harmonic transition-state theory on rev-vdW-DF2 predicts that the surface reaction Si2H6_ads → SiH3SiH2_ads + H_ads on Mo(110) with 4.5 × 10¹⁴ cm⁻² of preadsorbed N(CH3)2 (lateral cell area: 1.12 nm²) (remark: this method missed its lab check on clean surfaces' barriers; the saddle is mainly another motion than the bond's breaking) has a log₁₀ of the reaction probability per gas-surface collision at 300 °C, without blocking by the layer of -9.6.

harmonic transition-state theory on r2SCAN+rVV10//rev-vdW-DF2 predicts that the reaction Ru(EtCp)(dmpd)* → Ru(CH3C(CH)CHC(CH2)CH3)(EtCp)* + H* on Ru(0001) precovered with 1.3 (EtCp) per nm² (1.59 nm² cell, dmpd: 2,4-dimethylpentadienyl) (remark: the same calculation in rev-vdW-DF2 missed its lab check on clean surfaces' barriers; the barrier may be too high, as the path starts above the reactants' lowest state; any barrier to entering the layer is left out; may be too fast, as any rise to the separated fragments isn't counted) has a log₁₀ of the reaction probability per gas-surface collision at 300 °C, without blocking by the layer of 0.0.